First-principles data

Within MACE-MPA-0 (machine-learned potential), InGa2BAs4 in R3m is found to have a ΔEf of -0.03 eV per atom.

Within r2SCAN+SOC, TaW3 in Immm is found to have a ΔEf of -0.09 eV per atom.

CoPtFe in Imm2 was studied in LDA (remark: doubtful: it includes the strain energy of another functional's geometry), where its ΔEf equals -0.03 eV per atom.

Within PET-OMat-S (machine-learned potential), magnesium germanium nitride in R3m is found to have a ΔEf of -0.43 eV per atom.

Within WC, MoTaW4 in Cmmm (remark: doubtful: it includes the strain energy of another functional's geometry) is found to have a ΔEf of -0.06 eV per atom.

Within RPA@r2SCAN, CaCuP in P63/mmc is found to have a ΔEf of -0.94 eV per atom.

Within AM05, Nb3Pd2 in I4/mmm (remark: doubtful: it includes the strain energy of another functional's geometry) is found to have a ΔEf of -0.26 eV per atom.

Within LDA, K4PtP2S8 in P-1 (remark: doubtful: it includes the strain energy of another functional's geometry) is found to have a ΔEf of -0.92 eV per atom.

Cd4ZnS4Se in R3m was studied in r2SCAN+rVV10, where its ΔEf equals -0.84 eV per atom.

RhCu2Al2 in Cm was studied in GGA-PBEsol, where its ΔEf equals -0.46 eV per atom.

Within r²SCAN, Na5NCl2 in R-3m is found to have a ΔEf of -0.95 eV per atom.

Mg3NbSbO8 in R3m was studied in r²SCAN, where its ΔEf equals -2.51 eV per atom.

In experiments on Ag0.5Au0.5 (alloy, Fm-3m), the formation enthalpy is -0.95 kcal/mol, or -0.0412 eV/atom (solid solution). Within r²SCAN, AuAg in P4/nmm is found to have a ΔEf of -0.04 eV per atom.

CsBa2O6At in R-3 was studied in optB86b-vdW (remark: doubtful: it includes the strain energy of another functional's geometry), where its ΔEf equals -1.84 eV per atom.

Within r²SCAN, Ti6InSn in P-6m2 is found to have a ΔEf of -0.27 eV per atom.

BeAl2SiAs4 in I-42m was studied in r²SCAN, where its ΔEf equals -0.44 eV per atom.

Within r²SCAN, ordered Sn0.5Si0.5SSe in C2 is found to have a ΔEf of -0.54 eV per atom.

Within GGA-PBEsol, K2AuCuS2 in C2/m is found to have a ΔEf of -0.72 eV per atom.

ordered PbZnS0.5Te1.5 in Pm was studied in LDA, where its ΔEf equals -0.38 eV per atom.

Na2CaO2 in P-3m1 was studied in MS2 (remark: doubtful: it includes the strain energy of another functional's geometry), where its ΔEf equals -1.86 eV per atom.

KNaCuAs in Ama2 was studied in HSE, where its ΔEf equals -0.41 eV per atom.

In7P6As in R3m was studied in optB86b-vdW (remark: doubtful: it includes the strain energy of another functional's geometry), where its ΔEf equals -0.19 eV per atom.

Pd2Au2Zn in I4/mmm was studied in r²SCAN, where its ΔEf equals -0.33 eV per atom.

Within GGA-PBEsol, Ti3VMo2Ru2N4 in C2 (remark: doubtful: it relaxed to a cell whose proportions differ from the given one's by over 8%) is found to have a ΔEf of -0.78 eV per atom.

Within GGA-PBEsol, Si4CGe3 in P-4m2 is found to have a ΔEf of 0.23 eV per atom.

Within PET-MAD-S 1.6 (machine-learned potential), RbLi2Bi in R-3m is found to have a ΔEf of -0.60 eV per atom.

Within GGA-PBEsol, KBaHgSb in F-43m is found to have a ΔEf of -0.67 eV per atom.

RbKInF5 in Pmmm was studied in GGA-PBEsol, where its ΔEf equals -2.66 eV per atom.

Within PET-MAD-S 1.6 (machine-learned potential), PbMg4Te2Se3 in Cm is found to have a ΔEf of -1.10 eV per atom.

Within LDA, GaSiO3 in P-31m (remark: doubtful: it includes the strain energy of another functional's geometry) is found to have a ΔEf of -2.64 eV per atom.

Within r²SCAN, Na2CdO2 in I4/mmm is found to have a ΔEf of -1.29 eV per atom.

GaZrCN in R3m was studied in MACE-MPA-0 (machine-learned potential), where its ΔEf equals -0.39 eV per atom.